When monolayer GaTe on Ru(0001) is calculated with r2SCAN+rVV10, the work of separation without relaxation is 1.40 J/m², the out-of-plane spacing between the 2D layer and the electrode is 2.45 Å, the WF of the contact is 5.14 eV and the VL shift on addition of the two-dimensional layer is -0.855 eV. We ran r2SCAN+rVV10 on a rhombohedral ferric oxide (01-12)/hexagonal zinc oxide (11-20) junction and found that its ideal work of separation is 2.17 J/m², its d_min (film–substrate) is 1.95 Å and its interfacial dipole is 0.110 eV. We ran HSE06 with spin–orbit coupling on the MgSe0.1875Te0.8125/magnesium telluride interface, (110) orientation, at the in-plane lattice constant of Hg0.625Zn0.375Te and found that its conduction band offset E_c(MgTe) − E_c(MgSe0.1875Te0.8125) is 0.283 eV, its valence band offset E_v(MgSe0.1875Te0.8125) − E_v(MgTe) is -0.121 eV, its calculated band gap of MgSe0.1875Te0.8125 is 2.85 eV and its calculated band gap of MgTe is 3.02 eV. When a cubic yttrium antimonide (100)/orthorhombic GeAsSe(001) junction is calculated with r2SCAN+rVV10 (remark: this method failed a lab check: work of separation), the ideal work of separation is 0.360 J/m². We ran r2SCAN+rVV10 on an orthorhombic AlGaN2(110) [wurtzite (10-10)]/orthorhombic strontium indate (001) junction, lattice match 3 and found that its ideal work of separation is 2.29 J/m², its d_min (film–substrate) is 1.80 Å and its interfacial dipole is 0.920 eV. We ran r2SCAN+rVV10 with HSE06 band edges on orthorhombic strontium zirconate (001) contacted by cubic Ni3Ge(110) (remark: this method failed a lab check: a barrier's change between two metals on one substrate) and found that its electron Schottky barrier is 1.50 eV and its hole Schottky barrier is 3.80 eV. We ran r2SCAN+rVV10 on a cubic cadmium telluride (110)/tetragonal copper(I) sulfide (100) junction and found that its ideal work of separation is 0.341 J/m², its d_min (film–substrate) is 2.60 Å and its interfacial dipole is -0.0876 eV. We ran r2SCAN+rVV10 on a cubic ruthenium monosilicide (100)/cubic boron arsenide (100) junction, lattice match 2 and found that its ideal work of separation is 2.54 J/m² and its d_min (film–substrate) is 2.19 Å.